compound	space group	case	functional	remark	result
SiC	P63mc	Ta on Si's site at the threading edge (a-type) dislocation, 4H polytype, Burgers vector 1/3⟨11-20⟩, line along [0001], glide plane (1-100), lowest core structure found, one defect per 10.1 Å of line	HSE06 on r2SCAN geometries	the same calculation in r2SCAN missed its lab check in Si; may not be converged with the cell's size; a better reconstructed core would probably bind less	defect–dislocation binding energy at E_F = E_V + 0.97 eV, positive for attraction 3.14 eV; defect–dislocation binding energy at E_F = E_V + 1.89 eV, positive for attraction 3.94 eV
the gas-phase dissociation Zr(SiH3)(NMe2)3 → Zr(NMe2)3 + SiH3	-	-	ωB97M-V//ωB97X-D3(BJ)	not checked against measurements	bond dissociation energy at 0 K 2.93 eV
amorphous ternary oxide containing indium and gallium in a mole ratio of 3 to 1	-	20 O atoms (those within 4 Å of the defect) at an O vacancy with one H 3.6 Å away (charge -1; as H on metal; the missing O was bonded to 3 In and 1 Ga; the metals nearest to the vacant site are Ga at 1.3 Å, In at 1.7 Å, In at 2.6 Å, In at 2.6 Å and In at 3.7 Å)	r2SCAN meta-GGA	not checked against measurements; a learned potential made the glass; metals trap two of the electrons, and in HSE06 such forms are almost never as stable as charge +1; without the cell's charged background, about 0.2 eV higher per unit of positive charge	average defect-induced change in the initial-state O 1s binding energy of the same atoms -0.05 eV
amorphous Si3N4 with 4.3 F and 4.3 NH per nm²	-	etch step (*N)3SiF + HF(g) + HF(g) → (*N)2SiF2 + *NH + HF(g) (HF breaking the Si-N back bond, with a second HF as the proton's relay), at the Si that starts bonded to F at 1.58, N at 1.73, N at 1.77 and N at 1.80 Å, whose 1.80 Å bond breaks, 1.16 nm² cell	rev-vdW-DF2//r2SCAN+rVV10	not checked against measurements; its edge-sharing tetrahedra may be unusually reactive; one patch of a glass that a learned potential made; one site of one small amorphous model; the surface is metastable, as it has a lower form	energy of the separated products relative to the separated reactants -1.81 eV; energy change on forming the adsorbed products from the separated reactants -2.45 eV; desorption energy E_des of the volatile product 0.64 eV
clean P/Si(001)-2×1	-	neutral In atom on Si's site, cell area 2.36 nm²	HSE06-D3(BJ)//r2SCAN+rVV10	r2SCAN+rVV10 missed its lab check; its electronic state is in doubt	second-layer segregation energy relative to the ninth layer, negative if favourable -1.35 eV; segregation energy L9 → L3 (between dimer rows), negative if segregation is favoured -0.84 eV; ΔE_seg, 9th-to-4th-layer under-row site, negative = favorable 0.31 eV
AlN(10-10), with one NH2 on each top Al and one H on each top N	-	surface N atom (bonded to Al, and to Ta of the adsorbate; accepting 2 H bonds from N; level with the adsorbate-free surface's top heavy atom) beside the adsorbed product of the step N-H* + N-Ta(NH2)4* → (N)2Ta(NH2)3* + NH3 (earlier: TaCl5 binds at N-H and loses Cl as HCl, then NH3 replaces the grafted group's Cl with NH2, releasing HCl (four times)), coverage 1.08 per nm²	r2SCAN on r2SCAN+rVV10 geometries	one NH2 had gained or lost an atom beforehand, which the equation doesn't show; the product may have lower forms	ground-state QTAIM charge of N -1.64 e; Bader charge of N with the core hole (hole charge included) -1.31 e
amorphous InGaZnO_x (In/Ga/Zn molar ratio 2/3/1)	-	O atom (bonded to 2 In and 1 Zn at 1.99 to 2.05 Å), no defects, quench #4	LAK on r2SCAN geometries	such values missed their lab check; a learned potential made the glass	C_Q(¹⁷O) 5.37 MHz
HfZrO4	Pc	La on Hf's site next to N on O's site, polar orthorhombic phase, Hf and Zr in alternate (001) planes, charge +1, spin 1/2, on the O site with 2 Hf and 2 Zr at a mean 2.19 Å, about C1 symmetry, nucleus: La with 7 O at 2.27 to 2.77 Å and 1 N at 2.64 Å, part of the defect, 2.64 Å from the atom with the most spin	r2SCAN on HSE06 geometries	this charge is never the stable one	∫(ρ↑ − ρ↓) dV over the atom's Voronoi cell 0.003 electrons
bare Ge(100), with buckled dimers (p(2×2))	-	C atom (bonded to H, 2 C and Ru; one of 9 alike) of intact adsorbed RuCp2, coverage 0.78 per nm²	r2SCAN+rVV10	partly dissociated, with a bond stretched by over 18%	bond length d(C-H) 1.08 Å; smallest bond length d(C–C) 1.42 Å; max. C-C bond distance 1.44 Å; bond length d(C-Ru) 2.22 Å; height h above the top non-H atom of the adsorbate-free slab 1.7 Å
NiSi2	Fm-3m, #225	interstitial Na diffusion	r2SCAN meta-GGA	-	q_Bader(Na) at the transition state 0.74 e; m_Na at the TS 0 Bohr magnetons; transition-state relaxation volume 21.2 Å³; minimum Na-Ni distance at the transition state 2.36 Å; minimum Na-Si distance at the transition state 2.42 Å
reaction RuCp2* → Ru(Cp)* + (Cp)* on Al-terminated RuAl(100) precovered with 3.1 CH3CH(CH2)CH3 per nm²	-	supercell area of 1.61 nm²	r2SCAN+rVV10//rev-vdW-DF2	the same calculation in rev-vdW-DF2 missed its lab check on clean surfaces' barriers; DFT didn't follow the whole path; the clean surface's value is doubtful	TS energy shift, covered minus clean surface, gas-referenced 0.73 eV
O vacancy near the a-SiO2/monolayer-MoS2 interface	-	4.1 Å from interface 1 in a-SiO2, coordinated by 2 Si	HSE06+D3(BJ)	one site in one model; one charge is only metastable; this method missed its lab check; includes rebonding	mass-weighted displacement ΔQ between charge states +1 and 0 13.7 amu^½ Å
bare Mo(110)	-	Si atom (bonded to H and Cl, and to 3 Mo of the surface) of intact adsorbed SiH3Cl, coverage 0.89 per nm²	r2SCAN ΔSCF on r2SCAN+rVV10 geometries	not checked against measurements; at best metastable, as a reacted form is lower	ΔBE(Si 2p3/2) vs. Si bonded to 3 H and Cl in SiH3Cl(g) (adsorbate-free surface work function added) -2.71 eV; initial-state part of the Si 2p3/2 shift (relative to Si bonded to 3 H and Cl in gaseous SiH3Cl, after adding the adsorbate-free surface's work function) 0.80 eV; final-state (screening) part of the Si 2p3/2 shift (relative to Si bonded to 3 H and Cl in gaseous SiH3Cl, after adding the adsorbate-free surface's work function) -3.51 eV
reaction Ni(CH2CHCH2)(Cp)* + H* → Ni(CH2CHCH2)* + CpH* on Al-terminated NiAl(100)	-	-	RPBE//rev-vdW-DF2	only an estimate, as no saddle converged	barrier height from the separately adsorbed reactants 0.77 eV
amorphous InGaZnO_x (In/Ga/Zn molar ratio 1/3/6)	-	O atom (bonded to 1 In and 3 Zn; 2.63 Å from the defect) at an O vacancy holding two H (charge 0; as two H on metals; the missing O was bonded to 3 In and 1 Zn; nearest metals Zn at 2.3 Å, In at 2.3 Å, In at 2.4 Å, In at 2.5 Å and In at 3.0 Å)	r2SCAN meta-GGA	such values missed their lab check; a learned potential made the glass	C_Q(¹⁷O) -2.68 MHz; asymmetry η_Q of the quadrupole coupling tensor 0.53
dissociation of adsorbed Ir(EtCp)(cyclo[CH2CH2CHCHCH2CHCHCH]) into adsorbed Ir(EtCp) and adsorbed cyclo[CH2CH2CHCHCH2CHCHCH] on iridium(100)	-	-	harmonic transition-state theory on optB88-vdW//rev-vdW-DF2	the same calculation in rev-vdW-DF2 missed its lab check on barriers; DFT didn't follow the whole path	log10 of the reverse rate coefficient in s⁻¹ per surface site at 300 °C, for unit coverages of the reacting species -8.8